Calculated properties

Formula, Symmetry, Functional, Lattice thermal conductivity along a at 300 K by the Boltzmann equation in r2SCAN [W/(m K)], Lattice thermal conductivity along b at 300 K by the Boltzmann equation in r2SCAN [W/(m K)], Lattice thermal conductivity along c at 300 K by the Boltzmann equation in r2SCAN [W/(m K)], Free path beyond which half of the heat is carried at 300 K by the Boltzmann equation in r2SCAN [nm], Mean lattice thermal conductivity with one isotope of each element at 300 K by the Boltzmann equation in r2SCAN [W/(m K)], Share of the heat-carrying phonons' scattering that is by four-phonon collisions at 300 K by the Boltzmann equation in r2SCAN [%]
Mg2Te3O8, No. 15, r2SCAN, 3.39, 2.79, 3.67, 29.6, 3.25, 7.0
AgZnGaS3, No. 8, r2SCAN, 2.72, 3.73, 2.77, 94.4, 3.18, 27.0